Q: What does r2SCAN+rVV10 give for the band of the O-H stretch of OH bonded to Si (one mode per cell) at the reacting site after the step Hf-O-H* + ZrCl4 → Hf-O-ZrCl3* + HCl (earlier: HfCl4 binds at O-H and loses Cl as HCl, then H2O replaces the grafted group's Cl with OH, releasing HCl (three times)) on α-cristobalite SiO2(101) with 4.9 single silanols per nm² (1.6 nm² cell) (remark: not checked against measurements; the product may have lower forms)?
A: The integrated IR absorption intensity per cell, polarised along the surface normal is 3.6 km/mol.

Task: estimate the PBEsol on HSE06 geometries result for the Mg_Al-N_O complex in α-Al2O3 (charge +1, spin 1/2, about C1 symmetry, nucleus: O with 4 Al at 1.83 to 2.00 Å, 2.44 Å from the atom with the most spin).
Answer: isotropic hyperfine parameter a for ¹⁷O -3.84 MHz, ¹⁷O anisotropic HFCC A_aniso (A∥ = A_iso + 2A_aniso) -9.44 MHz, ¹⁷O quadrupole coupling constant 2.42 MHz and ∫(ρ↑ − ρ↓) dV over the atom's Voronoi cell 0.055 electrons

Q: What does HSE06 on r2SCAN geometries give for the recoil ejection of ZnF from the surface of initially bare wurtzite ZnO(10-10), then modified (O replaced by 2 F: 0.7 per nm²) (kick along the outward normal to the group ZnF as a whole with ligands that it shared with its neighbours, which has 2 Zn-O, 1 Zn-F and 1 F-Zn bonds to the surface and whose Zn lies 1.36 Å below the highest atom, 1.34 nm² cell at 0 K) (remark: not checked against measurements)?
A: The E_removal (neutral ZnF to infinite separation, unrelaxed) is 6.48 eV.

Task: estimate the PBEsol ΔSCF on r2SCAN+rVV10 geometries result for a surface Hf atom (bonded to 6 O, and to N of the adsorbate; 1.8 Å below the adsorbate-free surface's top heavy atom) beside the adsorbed product of the step O-Sn(NMe2)3* + H2O → O-Sn(NMe2)2(OH)* + HNMe2 (earlier: Sn(NMe2)4 binds at O-H and loses NMe2 as HNMe2) on hydroxylated m-HfO2(-111) with terminal and bridging OH coverages of 2.3 and 2.3 nm⁻² (adsorbed at a surface density of 0.76 × 10¹⁴ per cm²) (remark: its lab check passed, but had no case like this; the product may have lower forms; less sure for a transition metal in a compound).
Answer: Hf 4f7/2 core-level shift with respect to the substrate line 0.07 eV